Calculated properties

1. 1T-HfSe2 (P-3m1): HSE03 computed VBM–CBM gap 0.75 eV; vs experimental value: band gap 1.1 eV
2. orthorhombic ordered Sn0.75Si0.25O2 (Cmmm), neutral missing Sn atom (site 1 of 2), supercell size: 24 atoms, reference: pure elements: PET-OMat-S (machine-learned potential) energy of formation 9.91 eV
3. monoclinic NbMo (P2/m), (100) surface, 6.5-Å-thick slab: r2SCAN work function Φ 3.76 eV
4. monoclinic Ti2GeO6 (C2): PBE+U volume 16.7 Å^3/atom